Compound & Symmetry & Method & Result \\
\hline
Hf2Mo3Si & P63/mmc & DFT (r2SCAN) & nearest-neighbour Mo–Mo distance 2.56 Å; minimum Mo–Si interatomic distance 2.65 Å; minimum Hf–Mo interatomic distance 3.07 Å \\
CaRh4B & P6/mmm & DFT (r2SCAN) & minimum Rh–B interatomic distance 2.13 Å; nearest-neighbour Rh–Rh distance 2.66 Å; minimum Ca–Rh interatomic distance 3.06 Å \\